Calculated properties

Compound; Symmetry; System; Theory; Remark; Result
an isolated pair of neutral Br and Sr atoms; -; lowest electronic state found, the interaction energy over the bare nuclei's repulsion; scalar-relativistic r2SCAN; not checked against measurements; "screening function (2.2 Å apart) -0.000247; screening function (2.4 Å apart) -0.000448"
P21/c monoclinic phase of HfO2 with Mg dopants at 3.12% of cation sites and charge-neutralizing O vacancies at 1.56% of sites; -; +2% biaxial strain relative to the polar phase's (001) plane, lowest-energy orientation for this phase, one Hf31MgO63 SQS cell; r²SCAN; not checked against measurements; "mean static permittivity (at fixed strain) 17.4; static permittivity normal to the film (at fixed strain, with its long axis in the film's plane and its twofold axis in the film's plane) 19.5; mean optical permittivity 4.47; lowest principal static permittivity (at fixed strain) 14.7; middle principal static permittivity (at fixed strain) 17.8; highest principal static permittivity (at fixed strain) 19.6"
CH3CH2CHCH2 adsorbed on Rh(211); -; -; rev-vdW-DF2; -; "zero-point energy change on adsorption -0.02 eV; net Bader charge on the adsorbate -0.07 e; work function change on adsorption (one adsorbate per 1.07 nm²) -0.79 eV; highest harmonic wavenumber of the adsorbate 3041 cm-1"
the reaction SiFI2* → SiI2* + F* on Si/Ti-terminated C54-TiSi2(131) (axes a < b < c); -; -; rev-vdW-DF2; "this method missed its lab check; the barrier may be far too high, as the path may not begin at the reactant's lowest pose; further bonds break past the saddle"; activation barrier from the adsorbed reactant 0.51 eV
amorphous In-Ga oxide (In:Ga = 1:2); -; "H atom (neighbours In at 1.90 Å (which has 6 O), In at 1.98 Å (4 O), In at 2.45 Å (5 O); nearest O at 2.39 and 2.57 Å) at an O vacancy holding one H (charge +1; as H on metal; the missing O was bonded to 4 In; nearest metals In at 2.1 Å, In at 2.2 Å, In at 2.3 Å, Ga at 3.3 Å and In at 3.6 Å)"; HSE06 on r2SCAN geometries; "such values missed their lab check, which had only other elements; a learned potential made the glass"; "quadrupole coupling C_Q of ²H 0.052 MHz; field-gradient asymmetry η 0.20"
polar Pca2₁ ZrO2 containing Y on 6.25% of cation sites together with compensating O-site vacancies on 1.56% of O sites; -; (001) film with εxx = εyy = 0% in the film plane, one Zr30Y2O63 SQS supercell, homogeneous reversal via space group Pbcm, O atoms traversing the cation planes; r2SCAN+rVV10; -; "volume per cation site (at the transition state) 33.48 Å³; calculated band gap (at the transition state) 3.6 eV"
free-standing defect-free H-phase MoS2 monolayer with one Mo adatom, at 6% biaxial tensile strain; -; at the site where it adsorbs; r2SCAN+rVV10; -; "Bader charge of Mo 0.95 e; shortest Mo-S distance 2.42 Å; shortest Mo-Mo distance 2.81 Å"
wurtzite Ga0.75Sc0.25N alloyed with In at 8.33% of the cation sites; -; fully relaxed Ga32Sc12In4N48 supercell, one special quasi-random structure; r2SCAN+rVV10; not checked against measurements; "lattice constant a 3.295 Å; lattice constant c 5.239 Å"
second transition structure in the reaction where the H2PO4⁻ anion cleaves the Si–N bond of Si(NHSiH3)3–NH2 (a molecular model of silicon nitride) in water; -; "3 further explicit waters, etchant at 1 mol/L, associative path; at this point: Si-N breaks"; B3LYP-D4/C-PCM; -; "Si-N distance (bond to the leaving group) 2.677 Å; magnitude of the imaginary frequency 70 cm-1"
cobalt disilicide (CoSi2); Fm-3m; fluorite phase, constant 2 GPa hydrostatic tensile prestress, uniaxial tension along [111] with all other stresses relaxed, stress and strain measured from the prestressed state; r²SCAN; -; "transverse strain (along [1-10], at 1% tensile strain) -0.3 %; transverse strain (along [1-10], at 2.5% tensile strain) -0.7 %; transverse strain (along [1-10], at 5% tensile strain) -1.4 %; transverse strain (along [1-10], at 7.5% tensile strain) -2.2 %; transverse strain (along [1-10], at 8.8% tensile strain) -2.6 %"
the gas-phase dissociative electron attachment e⁻ + SiMe3(iPr) → SiMe2(iPr)⁻ + CH3; -; -; CCSD(T)//ωB97X-D3(BJ); not checked against measurements; thermochemical threshold energy at 0 K 2.89 eV
Cl-Si(100)(2×1) with one Si-Cl bond on each dimer atom; -; one impact of a neutral 50 eV Ar atom, incident at 55° from the normal, on a line that passes 1.76 Å from Cl 1.9 Å above the top and 0.50 Å from Cl 1.9 Å above the top, slab at 0 K, depths below the host's highest atom, negative above it; r2SCAN molecular dynamics; one trajectory, not a mean; "gain in potential energy (at 162.7 fs) 26.73 eV; gain in potential energy (at 414.7 fs) 17.09 eV"
sapphire (alumina); -; Rh interstitial defect (Rh_i), net magnetization 0 μB (q = -1), 1 μB (q = -2); HSE; "the same atoms are lower as another defect; such values missed their lab check"; "relaxation energy (charge -1, from the geometry of charge -2) 1.67 eV; Huang Rhys factor (charge -1, from the geometry of charge -2) 45; effective phonon energy (charge -1, along the -1/-2 configuration coordinate) 31 meV; effective phonon energy (charge -2, along the -1/-2 configuration coordinate) 34 meV; emission width at 0 K (hole capture at charge -2) 0.64 eV"
amorphous InGaZnO4 (a-InGaZnO4); -; O atom (bonded to 4 In at 2.10 to 2.39 Å), melt-quench model no. 2, without defects; HSE06 on r2SCAN geometries; "such values missed their lab check; a learned potential made the glass"; quadrupole coupling C_Q of ¹⁷O -2.37 MHz
splitting of SiBr3N(CH3)2* into N(CH3)2* and SiBr3* on the NbSi2(10-12) surface with silicon as the outermost layer; -; -; rev-vdW-DF2; not checked against measurements; reaction energy (each species adsorbed separately) -1.20 eV
AlF* and CH3CH(CH2)CH3* formation from Al(CH3CH(CH2)CH3)F* on the CoAl(110) surface terminated by aluminum and cobalt; -; -; harmonic transition-state theory on rev-vdW-DF2; this method missed its lab check on barriers; "log10 of the forward rate constant in s⁻¹ (200 °C) 9.4; log10 of the forward rate constant in s⁻¹ (300 °C) 9.9; log10 of the forward rate constant in s⁻¹ (400 °C) 10.2; log10 of the backward rate constant in s⁻¹ (300 °C, per site at unit coverages) 7.0"